DFT results

Al₆AsSb₅(100) surface (#5), film 6.4 angstroms in thickness | HSE06 hybrid DFT | calculated minimum direct band gap 0.660 eV
Cd₃SeTe₂(010) surface (#9), film 20.2 angstroms in thickness | r2SCAN meta-GGA | calculated minimum direct band gap 1.377 eV
InGa₃Al₂N₆(100) surface (#5), film 9.6 angstroms in thickness | r2SCAN+D3(BJ) | calculated minimum direct band gap 2.089 eV
CoI₃ (#148) | evGW0@r2SCAN | calculated minimum direct band gap 2.213 eV
Li₂BaCaP₂(112̄0) surface (#164), film 4.4 angstroms in thickness | HSE06 hybrid DFT | calculated minimum direct band gap 1.260 eV
RbKSe₅(010) surface (#8), film 12.6 angstroms in thickness | HSE06 hybrid DFT | calculated minimum direct band gap 1.622 eV
NaBTiO4 (I-4), (100) surface, 7.4 Å film | r2SCAN+D3(BJ)-ATM | calculated minimum direct band gap 1.350 eV
MgCd₂SSe₂ (#36) | HISS | calculated minimum direct band gap 2.833 eV | m_h* (harmonic average over directions) 0.487 m0